Computed values

When bcc indium is calculated with r2SCAN+D3(BJ) (remark: doubtful: the k-mesh, or the interpolation on it, may be too coarse), the DOS within ~0.2 eV of E$_F$ is 0.430 states/eV per atom and the average v$_F$ is 16.30 10⁵ m/s.